crystal  system  method  remark  result
adsorbed CH3N(CH3)CHCH(CH3)O on Si-terminated NiSi2(111)  -  rev-vdW-DF2  -  shortest bond from adsorbate O to surface Si 1.67 Å; shortest bond from adsorbate C to surface Si 2.05 Å; longest C-C bond length within the adsorbate 1.57 Å; C-O bond length within the adsorbate 1.44 Å; longest C-N bond length within the adsorbate 1.45 Å
OH adsorbed on the Si-terminated CoSi2(111) surface precovered with 16.1 Si atoms/nm²  1.12 nm² cell  rev-vdW-DF2  -  shortest bond from adsorbate O to surface Si 1.66 Å; O-H bond length within the adsorbate 0.97 Å
surface-bound COOH on silicon-terminated C54-TiSi2(111)  -  rev-vdW-DF2  -  shortest bond from adsorbate O to surface Si 1.82 Å; shortest bond from adsorbate C to surface Ti 2.19 Å; shortest bond from adsorbate C to surface Si 2.39 Å; longest O-C bond length within the adsorbate 1.34 Å; O-H bond length within the adsorbate 0.98 Å
adsorbed SiCl3OC(CH3)(CHC(CH3)(O)) on PtSi(011) (Si termination, lattice parameters b < a < c)  -  rev-vdW-DF2  a lower, chelated state may have been missed  shortest bond from adsorbate O to surface Si 1.67 Å; shortest bond from adsorbate C to surface Si 1.96 Å; longest C-C bond length within the adsorbate 1.52 Å; longest C-O bond length within the adsorbate 1.45 Å; O-Si bond length within the adsorbate 1.62 Å; longest Si-Cl bond length within the adsorbate 2.05 Å